TaTiC₂ [R3̄m] | r²SCAN+SOC (remark: doubtful: it includes the strain energy of another functional's geometry) | formation energy per atom -0.92 eV per atom
GaYSc₃N₅ [Cmcm] | vdW-DF-C09 (remark: doubtful: it includes the strain energy of another functional's geometry) | formation energy per atom -1.94 eV per atom